Formula; Symmetry; System; Method; Volume [Å³ per atom]
TiMoN2; P-6; -0.5% uniaxial strain along [1-100]; PET-OMat-S (machine-learned potential); 10.5